Simulation summary

Compound & System & Functional & Remark & Intrinsic coercive field for forward switching, from the steepest slope of the energy path [MV/cm] & E$_c$,int from the path's maximum slope, backward direction [MV/cm] \\
\hline
polar orthorhombic (Pca21) Hf0.5Zr0.5O2 with Mg on 3.12% of the cation sites and compensating vacancies on 1.56% of the O sites & (001) film at -3% biaxial strain, one quasi-random Zr16Hf15MgO63 cell, uniform polarization reversal with the polar and spacer layers swapping roles & DFT-LDA & the same calculation in r2SCAN+rVV10 missed its lab check; real films switch at far lower fields & 11.7 & 9.6 \\
Mn-doped polar orthorhombic Hf$_{0.5}$Zr$_{0.5}$O$_2$ (Pca2₁) with Mn on 3.12% of cation sites and charge-compensating vacancies on 1.56% of O sites & stress-free, one quasi-random Zr16Hf15MnO63 cell, uniform polarization reversal with oxygen crossing the cation planes, through Pbcm & DFT (PBEsol) & the same calculation in r2SCAN+rVV10 missed its lab check; real films switch at far lower fields & 15.9 & 15.9 \\
wz-AlN:Zn,V with 4.17% Zn and 2.08% V as percentages of all cation sites & stress-free, one quasi-random Al45Zn2VN48 cell, uniform polarization reversal through the layered hexagonal structure & DFT-LDA & the same calculation in r2SCAN+rVV10 missed its lab check; real films switch at far lower fields & 26.0 & 26.0 \\
polar orthorhombic (Pca21) HfO2 with Nb on 12.5% of the cation sites and N on 6.25% of the anion sites & stress-free, one quasi-random Hf28Nb4O60N4 cell, uniform polarization reversal through the tetragonal structure & r2SCAN meta-GGA & the same calculation in r2SCAN+rVV10 missed its lab check; the tetragonal structure is distorted; real films switch at far lower fields & 15.0 & 15.8 \\
polar orthorhombic (Pca21) HfO2 & (011) film at +2% biaxial strain, uniform polarization reversal with oxygen crossing the cation planes, through Pbcm & r2SCAN+rVV10 & this method missed its lab check; real films switch at far lower fields & 16.6 & 16.6 \\
nitrogen-doped polar orthorhombic HfO$_2$ (space group Pca2_1), N on 6.25% of anion sites, compensating V_O on 3.12% of O sites & stress-free, Hf32O58N4 cell, uniform polarization reversal with the polar and spacer layers swapping roles & DFT-LDA & the same calculation in r2SCAN+rVV10 missed its lab check; real films switch at far lower fields & 8.2 & 7.1 \\
wurtzite AlN doped with 16.7% In on the cation sites & (0001) film at +1% biaxial strain, one quasi-random Al40In8N48 cell, uniform polarization reversal through the layered hexagonal structure & DFT-LDA & the same calculation in r2SCAN+rVV10 missed its lab check; real films switch at far lower fields & 34.4 & 34.3 \\
wurtzite AlN with Sc on 8.33% of the cation sites & stress-free, one quasi-random Al44Sc4N48 cell, uniform polarization reversal through the layered hexagonal structure & r2SCAN+rVV10 & this method missed its lab check; real films switch at far lower fields & 26.0 & 26.1 \\
Gd-doped polar orthorhombic Hf$_{0.5}$Zr$_{0.5}$O$_2$ (Pca2₁) with Gd on 6.25% of cation sites and charge-compensating vacancies on 1.56% of O sites & (001) film at -2% biaxial strain, one quasi-random Hf15Zr15Gd2O63 cell, uniform polarization reversal with oxygen crossing the cation planes, through Pbcm & r2SCAN meta-GGA & the same calculation in r2SCAN+rVV10 missed its lab check; real films switch at far lower fields & 18.5 & 17.5 \\
polar orthorhombic ZrO$_2$ with Ti substituting for 6.25% of the cations & (001) film at +3% biaxial strain, one quasi-random Zr30Ti2O64 cell, uniform polarization reversal with oxygen crossing the cation planes, through Pbcm & DFT (PBEsol) & the same calculation in r2SCAN+rVV10 missed its lab check; real films switch at far lower fields & 14.1 & 14.1 \\
ferroelectric Pca21-phase ZrO$_2$ with uncompensated V_O (3.12% of O sites) & stress-free, Zr32O62 cell, uniform polarization reversal through the tetragonal structure & DFT (PBEsol) & the same calculation in r2SCAN+rVV10 missed its lab check; real films switch at far lower fields & 11.4 & 11.7 \\
wz-GaN:Be,Sn with 16.7% Be and 16.7% Sn as percentages of all cation sites & stress-free, one quasi-random Ga32Be8Sn8N48 cell, uniform polarization reversal through the layered hexagonal structure & r2SCAN+rVV10 & this method missed its lab check; real films switch at far lower fields & 32.8 & 32.3 \\
polar orthorhombic (Pca21) HfO2 with Ca on 3.12% of the cation sites and compensating vacancies on 1.56% of the O sites & (001) film at -2% biaxial strain, one quasi-random Hf31CaO63 cell, uniform polarization reversal with the polar and spacer layers swapping roles & DFT-LDA & the same calculation in r2SCAN+rVV10 missed its lab check; real films switch at far lower fields & 14.1 & 13.9 \\
polar orthorhombic (space group No. 29, Pca2_1) Hf$_{0.5}$Zr$_{0.5}$O$_2$ containing W on 6.25% of cation sites and compensating cation-site vacancies on 3.12% of cation sites & stress-free, one quasi-random Zr15Hf14W2O64 cell, uniform polarization reversal with oxygen crossing the cation planes, through Pbcm & r2SCAN+rVV10 & this method missed its lab check; real films switch at far lower fields & 16.6 & 20.9 \\
polar orthorhombic (Pca21) HfO2 with V on 3.12% of the cation sites and N on 1.56% of the anion sites & stress-free, one quasi-random Hf31VO63N cell, uniform polarization reversal through the tetragonal structure & r2SCAN+rVV10 & this method missed its lab check; the tetragonal structure is distorted; real films switch at far lower fields & 20.6 & 21.2 \\
Pca2₁ HfO$_2$ with 12.5% Al on cation sites and 6.25% F on anion sites & stress-free, one quasi-random Hf28Al4O60F4 cell, uniform polarization reversal through the tetragonal structure & DFT-LDA & the same calculation in r2SCAN+rVV10 missed its lab check; a more distorted form of the stress-free polar phase is lower; the tetragonal structure is distorted; real films switch at far lower fields & 11.8 & 10.1 \\